Relaxed structures from a DFT study of these cases:
- a 2-atom Co cluster on α-cristobalite SiO2(101) with 4.9 single silanols per nm²
- a single Co adatom on α-cristobalite SiO2(101) with 4.9 single silanols per nm²
- a 3-atom Co cluster on α-cristobalite SiO2(101) with 4.9 single silanols per nm²
- a 4-atom Co cluster on α-cristobalite SiO2(101) with 4.9 single silanols per nm²
- a 5-atom Co cluster on α-cristobalite SiO2(101) with 4.9 single silanols per nm²
- a 6-atom Co cluster on α-cristobalite SiO2(101) with 4.9 single silanols per nm²

They can include metastable forms and reference structures, such as a clean host or a free molecule. Learned potentials proposed many of the starting structures, and made any amorphous part.

A slab (Co5H16O64Si32, net moment 11 μB), relaxed in rev-vdW-DF2 with the first 40 atoms held:
117
Lattice="12.8567 0 0 -2.0524 12.6918 0 0 0 26.8" pbc="T T F"
H 7.08 2.814 2
H 3.353 5.987 2
H -0.375 9.16 2
H 8.755 12.333 2
H 1.73 0.184 2.474
H 10.859 3.357 2.474
H 7.132 6.53 2.474
H 3.405 9.703 2.474
O 5.86 1.102 3.332
O 2.133 4.275 3.332
O 11.262 7.448 3.332
O 7.535 10.621 3.332
Si 6.589 2.542 3.355
Si 2.862 5.715 3.355
Si -0.866 8.888 3.355
Si 8.264 12.061 3.355
Si 2.254 0.294 3.843
O 9.267 0.518 3.774
Si 11.383 3.467 3.843
O 5.539 3.691 3.774
Si 7.656 6.64 3.843
O 1.812 6.864 3.774
Si 3.929 9.813 3.843
O 10.941 10.037 3.774
O 0 2.816 3.898
O 9.129 5.989 3.898
O 5.402 9.162 3.898
O 1.675 12.335 3.898
Si 5.232 0.017 4.345
O 2.383 1.84 4.29
Si 1.505 3.19 4.345
O 11.512 5.013 4.29
Si 10.634 6.363 4.345
O 7.785 8.186 4.29
Si 6.907 9.536 4.345
O 4.058 11.359 4.29
O 7.806 2.578 4.414
O 4.078 5.75 4.414
O 0.351 8.923 4.414
O 9.48 12.096 4.414
Si 9.105 1.716 4.875
O 10.415 2.676 4.889
Si 5.373 4.883 4.866
O 6.687 5.841 4.892
Si 1.654 8.067 4.863
O 2.965 9.021 4.89
Si 10.781 11.233 4.867
O -0.768 12.196 4.887
O 5.292 0.664 5.829
O 1.518 3.853 5.832
O 10.671 6.953 5.865
O 6.937 10.148 5.855
O 5.137 4.255 6.347
O 8.902 1.159 6.392
O 1.459 7.514 6.381
O 10.607 10.61 6.357
Si 4.655 0.414 7.293
O 0.151 2.124 7.27
Si 0.91 3.559 7.306
Si 10.067 6.724 7.35
Si 6.347 9.899 7.346
O 1.809 11.681 7.293
O 9.277 5.299 7.424
O 5.592 8.452 7.374
O 3.611 1.603 7.643
O -0.149 4.724 7.741
O 9.027 7.909 7.716
O 5.284 11.074 7.716
Si 9.05 1.69 7.932
Si 5.214 4.821 7.874
Si 1.597 8.077 7.905
Si 10.689 11.198 7.88
O 4.32 6.175 7.986
O 9.773 12.532 7.959
O 8.136 3.024 8.132
O 0.713 9.417 8.114
O 6.736 5.25 8.233
O 10.572 2.071 8.315
O 3.111 8.444 8.344
O -0.66 11.629 8.301
O 5.843 0.437 8.403
Si 12.054 1.394 8.387
O 2.102 3.621 8.403
Si 8.204 4.607 8.433
Si 4.572 7.726 8.412
O 7.544 9.95 8.444
Si 0.833 11.006 8.418
O 11.255 6.755 8.468
Si 3.373 2.698 8.827
Si -0.262 5.917 8.827
Si 5.078 12.237 8.838
O 8.466 0.502 8.904
O 4.678 3.68 8.908
O 1.028 6.9 8.88
Si 8.844 9.061 8.851
O 10.142 10.045 8.889
O -0.024 1.6 9.806
O 5.239 7.891 9.894
O 1.458 11.265 9.914
O 8.623 4.867 10.022
O 3.066 1.944 10.243
H 8.597 5.794 10.34
O 8.668 8.263 10.27
O 4.908 11.659 10.35
H 1.267 12.135 10.311
H 2.103 1.863 10.414
O -0.355 5.301 10.374
H 12.279 1.507 10.647
H 4.012 11.379 10.607
H 4.707 7.671 10.674
H 0.183 5.781 11.031
H 8.394 8.787 11.041
Co 9.021 1.003 11.189
Co 11.399 3.817 11.329
Co 9.188 3.27 11.372
Co 8.758 12.685 11.931
Co 10.754 2.09 12.443

A slab (Co5H16O64Si32, net moment 11 μB), relaxed in PBEsol with the first 40 atoms held:
117
Lattice="12.8567 0 0 -2.0524 12.6918 0 0 0 26.8" pbc="T T F"
H 7.08 2.814 2
H 3.353 5.987 2
H -0.375 9.16 2
H 8.755 12.333 2
H 1.73 0.184 2.474
H 10.859 3.357 2.474
H 7.132 6.53 2.474
H 3.405 9.703 2.474
O 5.86 1.102 3.332
O 2.133 4.275 3.332
O 11.262 7.448 3.332
O 7.535 10.621 3.332
Si 6.589 2.542 3.355
Si 2.862 5.715 3.355
Si -0.866 8.888 3.355
Si 8.264 12.061 3.355
Si 2.254 0.294 3.843
O 9.267 0.518 3.774
Si 11.383 3.467 3.843
O 5.539 3.691 3.774
Si 7.656 6.64 3.843
O 1.812 6.864 3.774
Si 3.929 9.813 3.843
O 10.941 10.037 3.774
O 0 2.816 3.898
O 9.129 5.989 3.898
O 5.402 9.162 3.898
O 1.675 12.335 3.898
Si 5.232 0.017 4.345
O 2.383 1.84 4.29
Si 1.505 3.19 4.345
O 11.512 5.013 4.29
Si 10.634 6.363 4.345
O 7.785 8.186 4.29
Si 6.907 9.536 4.345
O 4.058 11.359 4.29
O 7.806 2.578 4.414
O 4.078 5.75 4.414
O 0.351 8.923 4.414
O 9.48 12.096 4.414
Si 9.102 1.715 4.868
O 10.413 2.669 4.881
Si 5.386 4.897 4.855
O 6.687 5.857 4.879
Si 1.652 8.058 4.865
O 2.953 9.025 4.88
Si 10.784 11.236 4.879
O -0.766 12.195 4.878
O 1.554 3.812 5.841
O 10.654 7.014 5.829
O 6.946 10.199 5.819
O 5.184 0.642 5.851
O 8.837 1.16 6.37
O 5.239 4.337 6.371
O 1.475 7.428 6.353
O 10.634 10.691 6.405
O 0.031 2.182 7.247
O 5.379 8.597 7.203
Si 6.23 9.98 7.246
Si 4.566 0.478 7.337
Si 0.834 3.586 7.272
O 9.229 5.342 7.273
Si 9.996 6.776 7.286
O 1.691 11.772 7.43
O -0.173 4.825 7.548
O 5.229 11.219 7.541
O 8.962 7.984 7.61
O 3.589 1.722 7.713
Si 9.358 1.342 7.904
Si 5.724 4.644 7.892
Si 1.925 7.664 7.9
O 10.824 0.689 8.043
Si 11.033 10.929 7.976
O 7.158 3.994 8.244
O 5.857 6.222 8.218
O 3.413 7.1 8.21
O 2.016 9.255 8.181
O 9.5 2.905 8.303
O -0.358 10.309 8.319
O 5.766 0.523 8.427
Si 12.329 1.179 8.418
O 1.971 3.636 8.445
O 11.165 6.825 8.412
Si 4.954 7.558 8.387
O 7.37 9.972 8.399
O -1.717 12.496 8.352
Si 8.731 4.323 8.451
Si 1.212 10.621 8.472
Si 3.373 2.92 8.784
Si -0.403 5.893 8.757
Si 8.695 9.102 8.764
Si 4.995 12.276 8.754
O 8.338 0.553 8.907
O 4.616 3.945 8.851
O 0.888 6.88 8.875
O 9.955 10.115 8.885
O 12.43 2.014 9.809
O 5.231 8.265 9.839
O 9.029 5.003 9.905
O 1.629 11.062 10.019
O -0.796 5.09 10.126
H 6.171 8.228 10.132
O 4.538 11.455 10.105
H -0.523 4.146 10.184
H 9.975 4.981 10.179
O 8.277 8.37 10.169
H 4.928 10.568 10.239
H 2.605 11.195 10.168
O 3.257 2.391 10.357
H 8.689 7.509 10.366
H -0.122 1.493 10.649
H 4.093 2.388 10.859
Co 0.444 11.92 11.437
Co 2.019 1.338 11.475
Co -1.633 12.455 12.042
Co 0.575 1.486 13.301
Co 2.312 0.246 13.478

A slab (Co5H16O64Si32, net moment 11 μB), relaxed in rev-vdW-DF2 with the first 40 atoms held:
117
Lattice="12.8567 0 0 -2.0524 12.6918 0 0 0 26.8" pbc="T T F"
H 7.08 2.814 2
H 3.353 5.987 2
H -0.375 9.16 2
H 8.755 12.333 2
H 1.73 0.184 2.474
H 10.859 3.357 2.474
H 7.132 6.53 2.474
H 3.405 9.703 2.474
O 5.86 1.102 3.332
O 2.133 4.275 3.332
O 11.262 7.448 3.332
O 7.535 10.621 3.332
Si 6.589 2.542 3.355
Si 2.862 5.715 3.355
Si -0.866 8.888 3.355
Si 8.264 12.061 3.355
Si 2.254 0.294 3.843
O 9.267 0.518 3.774
Si 11.383 3.467 3.843
O 5.539 3.691 3.774
Si 7.656 6.64 3.843
O 1.812 6.864 3.774
Si 3.929 9.813 3.843
O 10.941 10.037 3.774
O 0 2.816 3.898
O 9.129 5.989 3.898
O 5.402 9.162 3.898
O 1.675 12.335 3.898
Si 5.232 0.017 4.345
O 2.383 1.84 4.29
Si 1.505 3.19 4.345
O 11.512 5.013 4.29
Si 10.634 6.363 4.345
O 7.785 8.186 4.29
Si 6.907 9.536 4.345
O 4.058 11.359 4.29
O 7.806 2.578 4.414
O 4.078 5.75 4.414
O 0.351 8.923 4.414
O 9.48 12.096 4.414
Si 9.1 1.713 4.87
O 10.415 2.668 4.892
Si 5.383 4.892 4.862
O 6.688 5.854 4.889
Si 1.651 8.056 4.87
O 2.956 9.024 4.891
Si 10.783 11.234 4.88
O -0.764 12.195 4.889
O 5.21 0.659 5.845
O 1.554 3.83 5.84
O 10.652 7.015 5.835
O 6.936 10.198 5.827
O 8.828 1.126 6.36
O 5.213 4.3 6.367
O 1.455 7.424 6.356
O 10.622 10.665 6.398
O 0.056 2.164 7.224
O 5.429 8.552 7.236
Si 4.584 0.46 7.325
Si 0.845 3.582 7.277
O 9.242 5.333 7.294
Si 10.002 6.775 7.3
Si 6.243 9.962 7.269
O 1.745 11.726 7.386
O -0.175 4.806 7.588
O 8.964 7.979 7.642
O 5.218 11.182 7.594
O 3.567 1.675 7.696
Si 9.396 1.305 7.879
Si 5.741 4.567 7.885
Si 1.958 7.633 7.894
O 10.86 0.622 7.98
Si 11.074 10.895 7.956
O 3.441 7.018 8.141
O 7.184 3.89 8.17
O 5.897 6.145 8.221
O 2.095 9.223 8.201
O -0.312 10.252 8.25
O 9.575 2.873 8.261
O -1.646 12.469 8.327
O 5.776 0.52 8.431
Si 12.359 1.132 8.371
Si 8.746 4.26 8.428
O 11.176 6.824 8.429
Si 4.979 7.477 8.383
O 7.393 9.978 8.42
Si 1.255 10.583 8.437
O 1.986 3.614 8.452
Si 3.375 2.863 8.791
Si -0.387 5.898 8.785
Si 8.722 9.113 8.793
Si 5.014 12.284 8.778
O 8.377 0.543 8.905
O 4.647 3.861 8.865
O 0.916 6.876 8.887
O 10.001 10.111 8.895
O 12.425 1.959 9.774
O 8.966 4.895 9.918
O 5.187 8.143 9.866
O 1.591 11.081 9.989
O -0.763 5.137 10.184
H 6.098 8.095 10.22
O 8.325 8.42 10.224
H 2.551 11.199 10.198
O 4.572 11.535 10.175
O 3.23 2.269 10.337
H -0.438 4.221 10.303
H 9.886 4.871 10.253
H 5.031 10.712 10.42
H 8.849 7.663 10.535
H -0.179 1.455 10.623
H 4.057 2.2 10.847
Co 1.864 1.377 11.564
Co 0.36 11.687 11.569
Co -1.637 12.339 12.088
Co 2.557 0.168 13.392
Co 0.687 1.464 13.39

A slab (Co6H16O64Si32, net moment 14 μB), relaxed in r2SCAN+rVV10 with the first 40 atoms held:
118
Lattice="12.8567 0 0 -2.0524 12.6918 0 0 0 26.8" pbc="T T F"
H 7.08 2.814 2
H 3.353 5.987 2
H -0.375 9.16 2
H 8.755 12.333 2
H 1.73 0.184 2.474
H 10.859 3.357 2.474
H 7.132 6.53 2.474
H 3.405 9.703 2.474
O 5.86 1.102 3.332
O 2.133 4.275 3.332
O 11.262 7.448 3.332
O 7.535 10.621 3.332
Si 6.589 2.542 3.355
Si 2.862 5.715 3.355
Si -0.866 8.888 3.355
Si 8.264 12.061 3.355
Si 2.254 0.294 3.843
O 9.267 0.518 3.774
Si 11.383 3.467 3.843
O 5.539 3.691 3.774
Si 7.656 6.64 3.843
O 1.812 6.864 3.774
Si 3.929 9.813 3.843
O 10.941 10.037 3.774
O 0 2.816 3.898
O 9.129 5.989 3.898
O 5.402 9.162 3.898
O 1.675 12.335 3.898
Si 5.232 0.017 4.345
O 2.383 1.84 4.29
Si 1.505 3.19 4.345
O 11.512 5.013 4.29
Si 10.634 6.363 4.345
O 7.785 8.186 4.29
Si 6.907 9.536 4.345
O 4.058 11.359 4.29
O 7.806 2.578 4.414
O 4.078 5.75 4.414
O 0.351 8.923 4.414
O 9.48 12.096 4.414
Si 9.104 1.718 4.848
Si 5.377 4.89 4.845
Si 1.652 8.063 4.848
Si 10.774 11.239 4.849
O 10.406 2.676 4.863
O 6.679 5.846 4.865
O 2.951 9.022 4.863
O -0.774 12.187 4.863
O 5.294 0.656 5.826
O 1.518 3.814 5.837
O 10.662 6.986 5.835
O 6.919 10.209 5.811
O 8.904 1.129 6.332
O 5.175 4.29 6.332
O 1.491 7.457 6.338
O 10.54 10.668 6.341
O 1.711 11.77 7.233
Si 4.652 0.432 7.283
O 0.133 2.166 7.331
Si 0.915 3.58 7.314
O 9.272 5.348 7.339
Si 10.056 6.761 7.311
O 5.593 8.518 7.268
Si 6.314 9.97 7.283
O 3.66 1.663 7.616
O -0.078 4.8 7.69
O 9.045 7.965 7.664
O 5.265 11.12 7.68
Si 5.737 4.493 7.833
Si 2.046 7.73 7.837
Si 9.43 1.311 7.851
Si 11.094 10.85 7.85
O 10.9 0.665 8.013
O 7.193 3.822 8.005
O 3.514 7.094 8.042
O -0.295 10.186 7.953
O 2.141 9.319 8.093
O 9.586 2.877 8.232
O 5.906 6.061 8.171
O -1.602 12.408 8.25
Si 5.061 7.421 8.32
Si 1.221 10.625 8.251
O 5.775 0.365 8.432
Si 12.417 1.066 8.382
O 2.109 3.6 8.406
Si 8.719 4.227 8.358
O 11.248 6.782 8.407
O 7.516 9.997 8.356
O 8.38 0.586 8.825
Si 3.448 2.773 8.765
Si -0.267 5.97 8.792
O 1.016 6.974 8.84
Si 8.801 9.123 8.773
Si 5.077 12.247 8.848
O 4.707 3.783 8.858
O 10.101 10.076 8.863
O 8.885 4.877 9.846
O 1.408 11.17 9.795
O 12.458 1.656 9.889
O 5.284 7.987 9.852
H 1.259 12.099 10.018
H 6.198 8.154 10.145
O 3.234 1.956 10.161
O 8.367 8.472 10.199
H 0.455 1.812 10.301
O -0.312 5.427 10.314
O 5.016 11.658 10.33
H 8.573 4.36 10.593
H 11.754 4.992 10.643
H 8.961 7.858 10.638
H 4.383 10.991 10.672
H 3.488 2.373 10.988
Co 1.58 7.452 11.141
Co 3.771 8.325 11.24
Co 2.032 9.784 11.257
Co 2.775 7.204 13.043
Co 1.052 8.731 13.003
Co 3.197 9.487 13.116

A slab (Co6H16O64Si32, net moment 14 μB), relaxed in r2SCAN+rVV10 with the first 40 atoms held:
118
Lattice="12.8567 0 0 -2.0524 12.6918 0 0 0 26.8" pbc="T T F"
H 7.08 2.814 2
H 3.353 5.987 2
H -0.375 9.16 2
H 8.755 12.333 2
H 1.73 0.184 2.474
H 10.859 3.357 2.474
H 7.132 6.53 2.474
H 3.405 9.703 2.474
O 5.86 1.102 3.332
O 2.133 4.275 3.332
O 11.262 7.448 3.332
O 7.535 10.621 3.332
Si 6.589 2.542 3.355
Si 2.862 5.715 3.355
Si -0.866 8.888 3.355
Si 8.264 12.061 3.355
Si 2.254 0.294 3.843
O 9.267 0.518 3.774
Si 11.383 3.467 3.843
O 5.539 3.691 3.774
Si 7.656 6.64 3.843
O 1.812 6.864 3.774
Si 3.929 9.813 3.843
O 10.941 10.037 3.774
O 0 2.816 3.898
O 9.129 5.989 3.898
O 5.402 9.162 3.898
O 1.675 12.335 3.898
Si 5.232 0.017 4.345
O 2.383 1.84 4.29
Si 1.505 3.19 4.345
O 11.512 5.013 4.29
Si 10.634 6.363 4.345
O 7.785 8.186 4.29
Si 6.907 9.536 4.345
O 4.058 11.359 4.29
O 7.806 2.578 4.414
O 4.078 5.75 4.414
O 0.351 8.923 4.414
O 9.48 12.096 4.414
Si 5.376 4.892 4.845
Si 1.652 8.063 4.849
Si 9.098 1.718 4.852
O 10.408 2.667 4.868
O 6.682 5.845 4.865
O 2.951 9.023 4.865
Si 10.781 11.238 4.856
O -0.775 12.196 4.865
O 5.231 0.681 5.816
O 1.568 3.818 5.829
O 10.656 6.963 5.848
O 6.946 10.187 5.82
O 8.841 1.157 6.346
O 5.155 4.307 6.327
O 1.477 7.462 6.339
O 10.616 10.664 6.359
O 0.044 2.215 7.235
O 5.537 8.485 7.215
Si 4.606 0.453 7.284
Si 0.908 3.589 7.276
O 9.252 5.317 7.343
Si 10.048 6.727 7.325
Si 6.293 9.914 7.266
O 1.791 11.711 7.27
O -0.098 4.817 7.579
O 5.253 11.095 7.62
O 3.585 1.632 7.673
O 9.046 7.945 7.675
Si 5.684 4.501 7.841
Si 9.368 1.304 7.867
Si 2.005 7.682 7.854
Si -1.756 10.898 7.891
O 10.849 0.67 7.959
O 7.142 3.819 7.992
O 3.476 7.065 8.077
O -0.277 10.296 8.137
O 5.873 6.065 8.21
O 2.12 9.258 8.181
O -1.663 12.478 8.226
Si 12.354 1.123 8.289
O 9.505 2.852 8.323
Si 5.024 7.431 8.343
Si 1.284 10.62 8.344
O 5.808 0.455 8.36
O 2.023 3.546 8.436
Si 8.654 4.23 8.382
O 11.227 6.739 8.437
O 7.46 9.933 8.386
Si 3.389 2.754 8.847
O 4.632 3.793 8.824
Si -0.278 5.907 8.758
O 0.967 6.936 8.844
Si 8.789 9.103 8.778
O 10.055 10.113 8.846
Si 5.02 12.231 8.753
O 8.381 0.488 8.853
O 12.468 1.768 9.805
O 8.773 4.931 9.846
O 5.217 8.099 9.815
H -0.429 2.729 9.933
O 1.534 11.201 9.865
O -0.413 5.036 10.129
H 6.103 8.049 10.197
O 8.45 8.461 10.234
H 2.453 11.315 10.168
O 4.585 11.536 10.161
O 3.342 2.159 10.328
H 5.03 10.728 10.435
H 8.986 7.726 10.545
H 8.587 4.397 10.622
H 2.658 1.532 10.663
H -0.136 5.418 10.964
Co -0.021 11.671 11.188
Co 0.357 0.579 11.387
Co 10.702 10.835 11.635
Co 1.874 0.29 13.039
Co -0.546 10.731 13.24
Co 10.537 12.252 13.376

A slab (Co6H16O64Si32, net moment 14 μB), relaxed in r2SCAN+rVV10 with the first 40 atoms held:
118
Lattice="12.8567 0 0 -2.0524 12.6918 0 0 0 26.8" pbc="T T F"
H 7.08 2.814 2
H 3.353 5.987 2
H -0.375 9.16 2
H 8.755 12.333 2
H 1.73 0.184 2.474
H 10.859 3.357 2.474
H 7.132 6.53 2.474
H 3.405 9.703 2.474
O 5.86 1.102 3.332
O 2.133 4.275 3.332
O 11.262 7.448 3.332
O 7.535 10.621 3.332
Si 6.589 2.542 3.355
Si 2.862 5.715 3.355
Si -0.866 8.888 3.355
Si 8.264 12.061 3.355
Si 2.254 0.294 3.843
O 9.267 0.518 3.774
Si 11.383 3.467 3.843
O 5.539 3.691 3.774
Si 7.656 6.64 3.843
O 1.812 6.864 3.774
Si 3.929 9.813 3.843
O 10.941 10.037 3.774
O 0 2.816 3.898
O 9.129 5.989 3.898
O 5.402 9.162 3.898
O 1.675 12.335 3.898
Si 5.232 0.017 4.345
O 2.383 1.84 4.29
Si 1.505 3.19 4.345
O 11.512 5.013 4.29
Si 10.634 6.363 4.345
O 7.785 8.186 4.29
Si 6.907 9.536 4.345
O 4.058 11.359 4.29
O 7.806 2.578 4.414
O 4.078 5.75 4.414
O 0.351 8.923 4.414
O 9.48 12.096 4.414
Si 10.773 11.234 4.847
Si 9.107 1.718 4.851
O 10.41 2.674 4.866
Si 5.379 4.894 4.857
O 6.682 5.847 4.864
Si 1.651 8.067 4.857
O 2.954 9.021 4.863
O -0.777 12.189 4.868
O 5.224 0.632 5.84
O 1.513 3.826 5.828
O 10.666 7.009 5.822
O 6.965 10.194 5.812
O 8.93 1.137 6.349
O 10.515 10.632 6.319
O 5.207 4.344 6.37
O 1.472 7.51 6.363
O 9.29 5.299 7.245
O 5.534 8.496 7.193
Si 6.309 9.917 7.25
Si 4.627 0.399 7.323
O 0.163 2.158 7.34
Si 0.9 3.598 7.298
Si 10.025 6.74 7.273
O 1.772 11.696 7.377
O 8.975 7.914 7.628
O 5.276 11.109 7.59
O 3.644 1.634 7.689
O -0.13 4.784 7.661
Si 11.086 10.783 7.824
Si 9.457 1.322 7.87
Si 5.737 4.554 7.892
Si 1.978 7.721 7.892
O -0.306 10.127 7.904
O 10.93 0.69 8.071
O 7.203 3.924 8.096
O 3.457 7.102 8.089
O -1.62 12.347 8.211
O 9.576 2.88 8.268
O 5.845 6.116 8.288
O 2.088 9.274 8.312
O 5.848 0.413 8.384
Si 12.477 1.035 8.366
O 2.104 3.655 8.376
Si 8.752 4.265 8.379
O 11.194 6.79 8.39
Si 4.997 7.489 8.35
O 7.467 9.94 8.376
Si 1.158 10.602 8.418
Si 5.106 12.241 8.733
O 8.438 0.52 8.836
Si 3.426 2.815 8.766
Si -0.341 5.947 8.776
O 0.953 6.907 8.844
Si 8.768 9.059 8.758
O 10.065 10.024 8.826
O 4.703 3.78 8.87
O 8.956 4.933 9.847
O 5.184 8.243 9.788
O -0.091 1.658 9.856
O 0.988 11.173 9.903
H 4.893 10.462 10.119
H 9.845 4.875 10.222
O -0.707 5.305 10.226
H 6.055 8.162 10.199
O 8.389 8.39 10.19
O 4.919 11.432 10.159
O 3.12 2.186 10.261
H 2.204 1.887 10.373
H 8.854 7.593 10.462
H 1.666 11.605 10.479
H 12.462 1.142 10.609
H -0.046 4.777 10.681
Co 4.387 1.258 11.635
Co 3.924 12.383 11.71
Co 6.403 1.737 12.622
Co 2.102 12.162 13.04
Co 4.538 1.555 13.973
Co 4.095 12.663 14.075

A slab (Co6H16O64Si32, net moment 12 μB), relaxed in r2SCAN+rVV10 with the first 40 atoms held:
118
Lattice="12.8567 0 0 -2.0524 12.6918 0 0 0 26.8" pbc="T T F"
H 7.08 2.814 2
H 3.353 5.987 2
H -0.375 9.16 2
H 8.755 12.333 2
H 1.73 0.184 2.474
H 10.859 3.357 2.474
H 7.132 6.53 2.474
H 3.405 9.703 2.474
O 5.86 1.102 3.332
O 2.133 4.275 3.332
O 11.262 7.448 3.332
O 7.535 10.621 3.332
Si 6.589 2.542 3.355
Si 2.862 5.715 3.355
Si -0.866 8.888 3.355
Si 8.264 12.061 3.355
Si 2.254 0.294 3.843
O 9.267 0.518 3.774
Si 11.383 3.467 3.843
O 5.539 3.691 3.774
Si 7.656 6.64 3.843
O 1.812 6.864 3.774
Si 3.929 9.813 3.843
O 10.941 10.037 3.774
O 0 2.816 3.898
O 9.129 5.989 3.898
O 5.402 9.162 3.898
O 1.675 12.335 3.898
Si 5.232 0.017 4.345
O 2.383 1.84 4.29
Si 1.505 3.19 4.345
O 11.512 5.013 4.29
Si 10.634 6.363 4.345
O 7.785 8.186 4.29
Si 6.907 9.536 4.345
O 4.058 11.359 4.29
O 7.806 2.578 4.414
O 4.078 5.75 4.414
O 0.351 8.923 4.414
O 9.48 12.096 4.414
Si 9.103 1.719 4.843
Si 5.374 4.892 4.836
Si 1.652 8.063 4.836
Si 10.777 11.239 4.85
O 10.411 2.666 4.866
O 6.677 5.846 4.865
O 2.947 9.031 4.861
O -0.771 12.19 4.867
O 1.535 3.823 5.837
O 10.711 6.986 5.835
O 6.94 10.169 5.831
O 5.227 0.618 5.854
O 8.883 1.119 6.324
O 5.156 4.271 6.31
O 1.494 7.403 6.285
O 10.563 10.689 6.354
Si 0.957 3.614 7.329
O 9.374 5.283 7.26
Si 10.153 6.703 7.331
O 5.541 8.526 7.312
Si 6.349 9.926 7.307
Si 4.705 0.427 7.365
O 0.275 2.138 7.351
O 1.809 11.751 7.495
O 9.086 7.891 7.66
O 5.348 11.125 7.698
Si 9.511 1.302 7.801
O 3.709 1.63 7.786
O 7.273 3.799 7.829
Si 5.83 4.487 7.761
O -0.044 4.765 7.78
Si 2.021 7.63 7.791
O 10.986 0.64 7.853
O -0.25 10.167 7.942
Si -1.727 10.813 7.861
O 3.505 6.976 7.96
O 2.203 9.226 8.041
O 5.976 6.061 8.085
O 9.66 2.849 8.209
Si 12.474 1.043 8.329
Si 8.77 4.206 8.305
Si 5.032 7.348 8.281
Si 1.274 10.491 8.334
O -1.578 12.361 8.342
O 5.932 0.461 8.412
O 2.201 3.656 8.402
O 7.54 9.9 8.397
O 11.274 6.739 8.474
O 0.923 6.98 8.741
O 8.554 0.525 8.847
Si 3.544 2.854 8.815
O 4.846 3.795 8.846
Si 8.855 9.03 8.775
Si 5.182 12.285 8.816
O 10.13 10.029 8.856
Si -0.325 5.812 9.067
O 12.48 1.76 9.8
H 11.592 3.678 9.844
O 8.7 4.78 9.813
O 11.342 4.609 9.947
O 5.208 7.81 9.871
O 1.394 10.776 9.967
H 9.619 4.814 10.161
H 6.123 7.829 10.199
O 8.48 8.398 10.229
H 1.144 11.642 10.306
O 4.877 11.694 10.291
O 3.215 2.418 10.361
Co 1.71 4.538 10.476
H 12.325 1.229 10.584
H 9.09 7.752 10.6
Co 1.504 6.825 10.774
H 5.578 11.246 10.767
H 3.939 2.472 10.992
Co 3.508 7.792 11.072
Co 1.616 9.075 11.225
Co -0.293 5.501 11.259
Co -0.058 7.623 12.207

A slab (Co6H16O64Si32, net moment 14 μB), relaxed in r2SCAN+rVV10 with the first 40 atoms held:
118
Lattice="12.8567 0 0 -2.0524 12.6918 0 0 0 26.8" pbc="T T F"
H 7.08 2.814 2
H 3.353 5.987 2
H -0.375 9.16 2
H 8.755 12.333 2
H 1.73 0.184 2.474
H 10.859 3.357 2.474
H 7.132 6.53 2.474
H 3.405 9.703 2.474
O 5.86 1.102 3.332
O 2.133 4.275 3.332
O 11.262 7.448 3.332
O 7.535 10.621 3.332
Si 6.589 2.542 3.355
Si 2.862 5.715 3.355
Si -0.866 8.888 3.355
Si 8.264 12.061 3.355
Si 2.254 0.294 3.843
O 9.267 0.518 3.774
Si 11.383 3.467 3.843
O 5.539 3.691 3.774
Si 7.656 6.64 3.843
O 1.812 6.864 3.774
Si 3.929 9.813 3.843
O 10.941 10.037 3.774
O 0 2.816 3.898
O 9.129 5.989 3.898
O 5.402 9.162 3.898
O 1.675 12.335 3.898
Si 5.232 0.017 4.345
O 2.383 1.84 4.29
Si 1.505 3.19 4.345
O 11.512 5.013 4.29
Si 10.634 6.363 4.345
O 7.785 8.186 4.29
Si 6.907 9.536 4.345
O 4.058 11.359 4.29
O 7.806 2.578 4.414
O 4.078 5.75 4.414
O 0.351 8.923 4.414
O 9.48 12.096 4.414
Si 9.103 1.718 4.846
Si 5.378 4.891 4.842
Si 10.778 11.239 4.849
O 10.407 2.672 4.865
O 6.678 5.848 4.865
Si 1.646 8.066 4.856
O 2.955 9.014 4.863
O -0.774 12.193 4.862
O 5.26 0.635 5.837
O 1.544 3.808 5.837
O 10.646 7.028 5.814
O 6.977 10.162 5.828
O 8.884 1.133 6.333
O 5.203 4.273 6.327
O 10.561 10.677 6.342
O 1.422 7.519 6.361
Si 4.655 0.398 7.312
O 0.148 2.154 7.316
Si 0.936 3.567 7.309
O 9.312 5.333 7.27
Si 10.039 6.782 7.284
O 5.429 8.603 7.253
Si 6.328 9.951 7.282
O 1.803 11.686 7.329
O 5.357 11.197 7.594
O 3.652 1.618 7.666
O -0.081 4.768 7.657
O 8.988 7.933 7.678
Si 9.45 1.318 7.836
Si 5.758 4.554 7.816
Si 1.942 7.691 7.886
Si 11.095 10.84 7.861
O 10.911 0.65 7.964
O 7.224 3.923 8.036
O 3.418 7.042 8.008
O -0.289 10.199 7.987
O 5.845 6.142 8.076
O 9.614 2.885 8.2
Si 8.772 4.246 8.329
Si 4.943 7.458 8.275
O 2.078 9.239 8.329
O -1.617 12.396 8.298
O 5.838 0.428 8.415
Si 12.424 1.065 8.358
O 2.121 3.585 8.414
O 11.237 6.803 8.361
O 7.451 9.875 8.433
Si 1.221 10.61 8.401
Si 3.449 2.749 8.801
O 4.722 3.797 8.833
Si -0.34 5.916 8.771
Si 8.804 9.066 8.839
O 10.06 10.084 8.83
Si 5.119 12.276 8.769
O 8.428 0.601 8.858
O 0.951 6.881 8.872
O 12.528 1.775 9.819
O 5.179 8.003 9.82
O 8.989 4.846 9.856
O 1.355 11.194 9.904
H 5.052 8.944 10.019
H 9.913 4.981 10.139
O 4.944 11.405 10.129
H 1.148 12.118 10.08
O 3.343 2.01 10.233
O -0.782 5.231 10.181
O 8.735 8.461 10.322
H -0.282 4.473 10.497
H 12.438 1.229 10.602
H 8.066 7.825 10.63
Co 5.345 4.36 10.842
H 4.546 11.81 10.903
H 3.664 2.497 11.019
Co 7.483 5.099 11.277
Co 5.679 6.596 11.3
Co 6.373 3.72 12.718
Co 4.598 5.133 12.796
Co 6.642 5.977 13.236
